HSE06 ΔSCF on r2SCAN+rVV10 geometries run on bare β-Si3N4 (0001) surface, N atom (bonded to H, C and Si, and to Si of the surface; donating an H bond to N; N-C 1.51 Å, N-Si 2.17 Å, N-surface Si 1.74 Å) of intact adsorbed SiH2(NHtBu)2, adsorbate coverage of 0.67 per nm² (remark: its lab check passed, but had no case like this; the surface is metastable, as it has a lower form; partly dissociated, with a bond stretched by over 18%; at best metastable, as a reacted form is lower) finished: core-level N 1s binding energy (from the vacuum level of the adsorbate-free surface, calibrated to one measured line) = 403.90 eV, core-level N 1s binding-energy shift (relative to the substrate's own line) = 1.24 eV